Computed values

GaZrTe [P4/nmm] / r2SCAN+rVV10 / computed VBM–CBM gap 0.0 eV
CsInZr2O6(010) slab [C2/m, #12] / r2SCAN+rVV10 / specific surface energy 0.4 J m⁻²
MgAu8 [C2/m] / r2SCAN / formation energy per atom -0.2 eV/atom
Cu2ScS2 [P-3m1], (10-10) surface / r2SCAN+rVV10 / specific surface energy 0.5 J m⁻²